DFT results

RPBE on rescaled r2SCAN geometries predicts that an isolated 0.59 nm thick (101) slab of MoSi<sub>2</sub> (molybdenum disilicide) (I4/mmm) (6-atomic-layer slab, both surfaces Si-terminated, unrelaxed spacing of 0.99 Å to the subsurface Mo layer, ordered N adlayer (7.4 atoms/nm²) on the top surface, T = 300 K, transport along [010]) (remark: not checked against measurements; partly reconstructed from the ideal cut; functionals differ widely on its moments) has a ballistic conductance per width (Fermi level shifted by -0.2 eV) of 4.99 G₀/nm, a ballistic conductance per width (Fermi level shifted by -0.1 eV) of 4.72 G₀/nm, a ballistic conductance per width (Fermi level shifted by +0.1 eV) of 4.25 G₀/nm and a ballistic conductance per width (Fermi level shifted by +0.2 eV) of 4.76 G₀/nm.
HISS predicts that vacant O site in amorphous In–Zn oxide (In:Zn = 2:1) (N = 168 atoms, sample 3, E<sub>F</sub> − E<sub>CBM</sub> = 0, with respect to ½O<sub>2</sub>) (remark: a learned potential made the glass; not checked against measurements; corrected for the glass's own relaxation) has a formation energy at the most stable site (charge +2) of 2.03 eV.
r2SCAN meta-GGA predicts that GaP (gallium(III) phosphide) (F-43m) (under (111)[1-10] shear, all other stress components relaxed) has a distance between the Ga-P neighbours that the load stretches most (at 17.5% shear strain) of 2.392 Å, a distance between the Ga-P neighbours that the load stretches most (at 21% shear strain) of 2.405 Å, a distance between the Ga-P neighbours that the load stretches most (at 24.5% shear strain) of 2.420 Å, a distance between the Ga-P neighbours that the load stretches most (at 28% shear strain) of 2.434 Å, a distance between the Ga-P neighbours that the load stretches most (at 31.5% shear strain) of 2.448 Å and a distance between the Ga-P neighbours that the load stretches most (at 35% shear strain) of 2.463 Å.
HSE06 hybrid DFT gives a Ti vacancy (V<sub>Ti</sub>) in anatase titania (total spin moment of 2 μB in the 0 charge state and 1 μB in the -1 charge state, with a metastable structure in the -1 charge state) (remark: one charge is never the lowest (negative U); such values missed their lab check) a relaxation energy (charge 0, from the geometry of charge -1) of 1.62 eV, a Huang Rhys factor (charge 0, from the geometry of charge -1) of 54, an effective phonon energy (charge 0, along the 0/-1 configuration coordinate) of 27 meV and an effective phonon energy (charge -1, along the 0/-1 configuration coordinate) of 43 meV.
LAK on r2SCAN geometries gives a Zn atom (bonded to 4 O; 3.67 Å from the defect) at an O vacancy with one H 3.6 Å away (charge -1; as H on metal; the missing O was bonded to 2 In and 1 Zn; the metals nearest to the vacant site are In at 1.6 Å, In at 2.1 Å, In at 2.2 Å, Zn at 2.6 Å and Zn at 3.1 Å) in amorphous In-Ga-Zn oxide (In:Ga:Zn = 3:1:1) (remark: such values missed their lab check; a learned potential made the glass; it may ionize in a larger cell; metals trap two of the electrons, and in HSE06 such forms are almost never as stable as charge +1) a quadrupole coupling C_Q of ⁶⁷Zn of 19.8 MHz.
rev-vdW-DF2//r2SCAN+rVV10 gives the ligand transfer O* + Htfac → O-H* + tfac* (tfac = trifluoroacetylacetonate), which hands tfac to a top Hf atom (originally bonded to 5 O) on bare amorphous HfO2 (1.19 nm² cell) (remark: not checked against measurements; one patch of a glass that a learned potential made) an adsorption energy before reaction (negative if bound) of -1.47 eV and a reaction energy (from the separated reactants to the product) of -2.75 eV.
harmonic transition-state theory on rev-vdW-DF2 gives the reaction N2O* → NO* + N* on Mo(110) precovered with 10.7 O per nm² (1.12 nm² cell) (remark: this method missed its lab check on clean surfaces' barriers; the layer has a lower arrangement that the search missed; the barrier may be far too high, as the path may not begin at the reactant's lowest pose; the layer rearranges into a higher form than its reference, and a lower one may exist; the barrier may be far too high, as the top wasn't joined to the reactant; no saddle, as the path falls straight to the products) a log10 of the reaction probability per collision from the gas (300 °C, if the layer doesn't block it) of 0.0.
r2SCAN on r2SCAN+rVV10 geometries predicts that a surface W atom (bonded to 10 W, and to C of the adsorbate; level with the adsorbate-free surface's top heavy atom) beside intact adsorbed Ru(EtCp)2 on adsorbate-free W(110) (adsorbed at a surface density of 0.88 × 10¹⁴ per cm²) (remark: partly dissociated, with a bond stretched by over 18%) has a Bader charge of W (ground state) of 0.13 e and a Bader charge of W (with the core hole, counting its charge) of -0.45 e.
r2SCAN+rVV10 predicts that the reaction O-H* + O-Zr(C5H5)(NMe2)2* → (O)2Zr(C5H5)(NMe2)* + HNMe2 (later ligand exchange; following O-H* + ZrCp(NMe2)3 → O-Zr(C5H5)(NMe2)2* + HNMe2; the grafted Zr is bonded to one O of the surface) on Si(100)-(2×1) fully terminated by H–Si–Si–OH dimers, all oriented the same way along the row (simulation cell of area 1.18 nm²) (remark: its k-points omit Γ, so the gap may be too wide; may be largely strain) has a highest occupied level of the slab (after the step, with any gaseous product gone, relative to vacuum) of -4.46 eV and a lowest unoccupied level of the slab (after the step, with any gaseous product gone, relative to vacuum) of -2.93 eV.
RPBE//rev-vdW-DF2 predicts that HCOOH* → HCO* + OH* on C<sub>2</sub>H<sub>5</sub>-precovered Ru(10-15) (5.9 C<sub>2</sub>H<sub>5</sub>/nm²) (A = 1.35 nm²) (remark: the layer has a lower arrangement that the search missed; the barrier may be too high, as the path starts above the reactants' lowest state; the layer rearranges into a higher form than its reference, and a lower one may exist; the search may have missed a lower arrangement of the layer) has an energy of the transition state less that on the clean surface, both relative to the gas of 1.87 eV.
HSE06 hybrid DFT gives a single O vacancy in the near-interface region of an amorphous SiO<sub>2</sub>/(-201)-oriented β-Ga<sub>2</sub>O<sub>3</sub> structure (0.9 Å into the β-Ga<sub>2</sub>O<sub>3</sub> layer from interface 2, site with 3 gallium neighbours) (remark: one site in one model; shallow levels aren't counted) a stable charge with the Fermi level at the VBM of β-Ga2O3 of 2 e and a stable charge with the Fermi level at the CBM of β-Ga2O3 of 0.00 e.
PBE0-D3(BJ) on r2SCAN+rVV10 geometries predicts that the reaction Si-Si + HCl → Si-Cl + H-Si of one molecule with one Si-Si bond in a-Si:H with 10 at.% H (H<sub>12</sub>Si<sub>108</sub> model) (averaged over 3 representative bonds) (remark: the same calculation in r2SCAN+rVV10 missed its lab check on reaction energies; a learned potential made the glass; some cells of the glass have a lower form; many such bonds gave no path; at some sites the attacked bond doesn't fully break) has a reaction energy (from the free gas and the empty glass, negative if favourable) of 0.20 eV.
ωB97M-V/SMD//B3LYP-D4 with no outer waters predicts that [AsO<sub>3</sub>(C<sub>2</sub>H<sub>3</sub>O<sub>2</sub>)]²⁻(aq) (tetrahedral, singlet, ligand bound by 1 carboxyl O; ligand, in any protonation state: acetate) has a HOMO energy of -9.567 eV, a LUMO energy (may be a diffuse state) of 0.943 eV, a continuum solvation energy of -895.4 kJ/mol and a dipole moment (about the center of mass) of 6.51 D.
HSE06-D3(BJ)//r2SCAN+rVV10 gives the reaction GaCl3(g) → GaCl2* + Cl* (dissociative adsorption; GaCl2 goes to the As atom and Cl to the Ga atom) at the two atoms of one dimer (bare Ga and bare As) on bare GaAs(001)-c(4×4)α (dimer in the middle position of its block, in-plane cell area 1.28 nm²) (remark: not checked against measurements) an adsorption energy before reaction (negative if bound) of -1.59 eV and a reaction energy (from the separated reactants to the product) of -1.27 eV.
r2SCAN+rVV10 gives a polar Pca2_1 Hf<sub>0.5</sub>Zr<sub>0.5</sub>O<sub>2</sub>(001) slab between the Ti faces of two TiN(111) electrodes shorted together (8 cation planes thick, ordered alloy, rock-salt TiN strained to fit the film, abrupt single-domain model, polarization counted from cubic fluorite, polarized from bottom to top, with one added H atom between cation planes 4 and 5 from the bottom, one per 79 Å², neutral cell, planes counted from the interface that the polarization points away from) (remark: not checked against measurements; the film became distorted at an interface) a defect-induced band shift relative to the Fermi level in cation plane 7 of -0.06 eV and a defect-induced band shift relative to the Fermi level in cation plane 8 of -0.01 eV.
r2SCAN on r2SCAN+rVV10 geometries predicts that hexagonal 2H-WSe<sub>2</sub> (P63/mmc) with Se sites 1.56% occupied by Br (5.0×10²⁰ dopants/cm³) (layered bulk crystal, periodic neutral dopants, pristine r2SCAN+rVV10 cell, no SOC) (remark: not checked against measurements) has an energy of the conduction valley at 0.25 of the way from K to H relative to the band edge (undoped host) of 0.255 eV, a change on doping in the energy of the conduction valley at 0.25 of the way from K to H relative to the band edge of 0.064 eV, a depth of the valence valley at K below the valence band edge (undoped host) of 0.225 eV and a change on doping in the depth of the valence valley at K below the valence band edge of -0.010 eV.